Within r2SCANh, barium zinc tin oxide (Ba8Zn15SnO24) in Fmm2 is found to have a cell volume per atom of 13.5 A^3/atom. lithium manganese chloride (Li4Mn3Cl10) in C2/m was studied in r2SCAN+U+rVV10, where its E_f equals -1.83 eV per atom. Ta5Mo3 intermetallic in P4/mmm was studied in r2SCAN meta-GGA, where its density ρ equals 14.59 g/cm^3, its formation energy with respect to competing phases equals -1 meV/atom, its atomisation energy per atom equals 7.25 eV per atom and its density of states at the Fermi level equals 0.88 per eV per atom. The (110) surface of Heusler Co2TiSn in Fm-3m (slab: large) was studied in learned potential, on a structure that it relaxed and DFT didn't, where its ΔE_H* (MLFF energy and relaxation, not DFT-relaxed) equals -0.90 eV, its CH3 adsorption energy E_ads by machine-learned force field (MLFF-optimised geometry, not re-optimised with DFT) equals 0.08 eV and its MLIP-predicted ΔE_H* − ΔE_CH3* on a structure relaxed with the MLIP only equals -0.98 eV.